DFT (PBEsol) gives the (100) surface of Cs2NiBr5 (#107) (18.8 Å thick) a surface energy of 0.12 J/m2.

DFT (r2SCAN) gives the (110) surface of Cs2RbAsF6 (#225) (13.3 Å thick) an electron affinity of 0.68 eV.

DFT (PBEsol) gives a neutral O vacancy (4-fold site) in In6ReO12 (R-3) (38-atom cell, from the pure elements) a defect formation energy of 3.24 eV.

DFT (r2SCAN) gives K substituting for Ba in BaPt2Ga2 (I4/mmm) (1 in 5) a substitution energy of 1.73 eV.

r2SCAN+D3(BJ) gives a neutral Br self-interstitial (Br(i)) in AcBr2I (#63) (24-site supercell) a largest shift of a host atom of 0.830 Å.

DFT (r2SCAN) gives Ir substituting for Hg (Ir(Hg)) in tiemannite (HgSe) (1 of 16 replaced) (remark: doubtful: the moment doesn't fit the electron count, so bands are partly filled on this k-mesh) a net spin moment of the cell of 2.037 μB and a largest spin moment on one atom of 1.011 μB.

r2SCAN+D3(BJ) predicts that Ga substituting for Si (Ga(Si)) (site 1 of 2) in orthorhombic SiAs2 (1 of 16 replaced) has a lattice constant a of 9.972 Å, a lattice constant b of 14.91 Å, a lattice constant c of 3.672 Å, a mean distance from the doped site to its 4 nearest neighbours of 2.437 Å and a change in volume per atom of -1.286 %.

r2SCAN+D3(BJ) predicts that CuRuBr6 (C2/m) has a largest spin moment on one atom of 1.330 μB.

DFT (PBEsol) predicts that a neutral Mn-on-Rh antisite (Mn(Rh)) (next to 6 Ga and 2 Mn) in MnRh3Ga2 (#164) (36-site supercell) has a mean outward shift of the defect site's first shell of neighbours of 0.044 Å and a largest shift of a host atom of 0.058 Å.

r2SCAN+D3(BJ) predicts that a 2D sheet of Bi2S2Se (#166) (2L) has an ionization energy of 6.38 eV.

hybrid DFT (HSE06) gives Fe substituting for Co (next to 8 Ga) in Co3ZnGa2 (P4/mmm) (1 in 12) a density of states within about 0.4 eV of the Fermi level of 0.254 states/eV per atom.

hybrid DFT (HSE06) gives P substituting for Se (P(Se)) in NaAlSe2 (#122) (1 of 16 replaced) a lattice constant a of 6.569 Å, a lattice constant c of 9.810 Å, a mean distance from the doped site to its 2 nearest neighbours of 2.353 Å and a change in volume per atom of 0.044 %.